DFT results

crystal, symmetry, case, method, remark, highest zone-center phonon frequency [cm⁻¹]
ordered Ba0.2Ca0.8O, No. 12, -, PET-OMAD-S (machine-learned potential), without LO-TO splitting, 477
BaSr3Cd4In4, Pm, -, PBEsol, without LO-TO splitting, 144
K5H4F, C2/m, -, r2SCAN, without LO-TO splitting, 767
YCuRh2C, P4/mmm, -, PET-OMat-S (machine-learned potential), without LO-TO splitting, 439
MoNbCN, No. 11, -, PBEsol, without LO-TO splitting, 711
Cu2InGaSe4, No. 82, +2% strain applied along the [110] axis, PBEsol, without LO-TO splitting, 231
TiMo7, P4/mmm, "-3% biaxial strain in the (001) plane, other dimensions held", PET-OMat-S (machine-learned potential), without LO-TO splitting, 317
Cu2HgTiS4, I-42m, -, PET-OMat-S (machine-learned potential), without LO-TO splitting, 395